Computed values

compound; symmetry; system; method; result
FeCoNi2(110) slab; Pmmm; 6.0 Å thick; DFT (PBEsol); net moment 1.47 μB/atom
In4SnS8; R3m; point defect Sb_{S} (next to 2 In and 1 Sn), substitution level 1/16; DFT (PBEsol); "lattice constant a 7.463 Å; lattice constant c 18.71 Å; mean distance from the doped site to its 3 nearest neighbours 2.968 Å; change in volume per atom 0.591 %"